Calculated properties

ωB97M-V//ωB97X-D3(BJ) run on gas-phase dissociation Sn(iPr)(NMe2)2⁻ → Sn(NMe2)2 + iPr⁻ (remark: not checked against measurements) finished: dissociation energy at 0 K = 2.97 eV
ωB97M-V//ωB97X-D3(BJ) run on I⁺ loss from the rearranged gas-phase FeI₃⁺ ion to give FeI₂ (remark: not checked against measurements; unsure, as CCSD(T) disagrees; includes a large, rough spin-orbit shift) finished: dissociation energy at 0 K = 2.46 eV
ωB97M-V//ωB97X-D3(BJ) run on gas-phase dissociation Rh(CO)(CNMe)⁻ → Rh(CO) + CNMe⁻ (as loosely held pieces), CNMe: methyl isocyanide (remark: not checked against measurements; unsure, as CCSD(T) disagrees) finished: dissociation energy at 0 K = 2.91 eV
ωB97M-V//ωB97X-D3(BJ) run on I⁺ loss from the rearranged gas-phase FeI₂(CO)₄⁺ ion to give FeI(CO)₄ (remark: not checked against measurements; includes a large, rough spin-orbit shift) finished: dissociation energy at 0 K = 3.87 eV
ωB97M-V//ωB97X-D3(BJ) run on gas-phase dissociation GeMe(OH)2⁻ → Ge(OH)2⁻ + CH3 (remark: not checked against measurements) finished: dissociation energy at 0 K = 2.78 eV
ωB97M-V//ωB97X-D3(BJ) run on gas-phase dissociation FeI2(CO)4⁺ (rearranged) → FeI2(CO)3⁺ (rearranged) + CO (remark: not checked against measurements; a ground state's spin is unsure; spin-contaminated; lacks the spin-orbit correction) finished: dissociation energy at 0 K = 1.47 eV
ωB97M-V//ωB97X-D3(BJ) run on gas-phase dissociation P(OMe)3⁺ → P(OMe)2⁺ + OCH3 (remark: not checked against measurements) finished: dissociation energy at 0 K = 2.14 eV
ωB97M-V//ωB97X-D3(BJ) run on fragmentation of gaseous ZrF₂(NH₂)⁺ to ZrF(NH₂)⁺ and a neutral F atom (remark: not checked against measurements) finished: dissociation energy at 0 K = 6.41 eV
ωB97M-V//ωB97X-D3(BJ) run on gas-phase dissociation TaCl3(OEt)⁻ → TaCl2(OEt) + Cl⁻ (remark: not checked against measurements; spin-contaminated) finished: dissociation energy at 0 K = 2.26 eV
ωB97M-V//ωB97X-D3(BJ) run on gas-phase dissociation GeCl2(NCMe)⁺ → GeCl2⁺ + MeCN, NCMe: acetonitrile (remark: not checked against measurements) finished: dissociation energy at 0 K = 2.18 eV
ωB97M-V//ωB97X-D3(BJ) run on gas-phase bond cleavage in SbF₂Br⁻ yielding SbFBr + F⁻ (remark: not checked against measurements) finished: dissociation energy at 0 K = 2.95 eV
ωB97M-V//ωB97X-D3(BJ) run on the gas-phase dissociation HOF⁻ (in loosely held pieces) → OH⁻ + F (remark: not checked against measurements) finished: dissociation energy at 0 K = 3.10 eV
ωB97M-V//ωB97X-D3(BJ) run on breakup of the free ScBr⁺ molecular ion into atomic scandium and Br⁺ (remark: not checked against measurements; includes a large, rough spin-orbit shift) finished: dissociation energy at 0 K = 9.03 eV
ωB97M-V//ωB97X-D3(BJ) run on gas-phase dissociation c-C5HF7⁻ → C5F7⁻ (SMILES FC1=[C]C(F)(F)C(F)(F)C1(F)F) + H, parent molecule: 1,3,3,4,4,5,5-heptafluorocyclopentene (remark: not checked against measurements) finished: dissociation energy at 0 K = 2.20 eV
ωB97M-V//ωB97X-D3(BJ) run on the gas-phase dissociation Hf(NH2)2(NMe2)⁺ → Hf(NH2)(NMe2) + NH2⁺ (remark: not checked against measurements) finished: dissociation energy at 0 K = 9.79 eV
ωB97M-V//ωB97X-D3(BJ) run on the gas-phase dissociation Al(OH)3⁻ → Al(OH)2 + OH⁻ (remark: not checked against measurements; the ion is at best metastable) finished: dissociation energy at 0 K = 3.79 eV
ωB97M-V//ωB97X-D3(BJ) run on removal of one neutral oxygen atom from gaseous Ni(O)H⁻ to leave NiH⁻ (remark: not checked against measurements; a ground state's spin is unsure) finished: dissociation energy at 0 K = 5.18 eV
ωB97M-V//ωB97X-D3(BJ) run on fragmentation of gas-phase Si₂H₅⁺ to SiH₃⁺ and neutral SiH₂ (remark: not checked against measurements) finished: dissociation energy at 0 K = 2.78 eV
ωB97M-V//ωB97X-D3(BJ) run on gas-phase bond cleavage in C₂F₃I⁻ yielding CFICF + F⁻, parent molecule: trifluoroiodoethylene (remark: not checked against measurements) finished: dissociation energy at 0 K = 3.09 eV
ωB97M-V//ωB97X-D3(BJ) run on gas-phase dissociation TiCp(OH)2⁻ → TiCp(OH) + OH⁻ (remark: not checked against measurements; a ground state's spin is unsure) finished: dissociation energy at 0 K = 3.12 eV
ωB97M-V//ωB97X-D3(BJ) run on fragmentation of gaseous BHCl⁺ to BCl⁺ and a neutral H atom (remark: not checked against measurements) finished: dissociation energy at 0 K = 5.10 eV
ωB97M-V//ωB97X-D3(BJ) run on gas-phase dissociation Nb(NtBu)⁻ → Nb⁻ + NtBu (remark: not checked against measurements; an atom's spin-orbit lowering may be too small) finished: dissociation energy at 0 K = 5.27 eV
ωB97M-V//ωB97X-D3(BJ) run on fragmentation pathway [CHBrI]⁺ → CBrI + [H]⁺ (gas phase) (remark: not checked against measurements) finished: dissociation energy at 0 K = 9.36 eV
ωB97M-V//ωB97X-D3(BJ) run on gas-phase dissociation InMePh⁺ → InMe⁺ + Ph (remark: not checked against measurements) finished: dissociation energy at 0 K = 3.19 eV